LiRh2Al [Fm-3m] was studied in PBEsol, where its enthalpy of formation equals -0.62 eV atom⁻¹.